Calculated properties

W at the Σ9 (114)[1-10] symmetric tilt grain boundary in bcc Mo, one solute atom per 0.84 nm² / r2SCAN (remark: not checked against measurements) / free-surface segregation energy from a substitutional site in bulk Mo (negative if bound) (solute at its most stable site on either fracture surface): -0.01 eV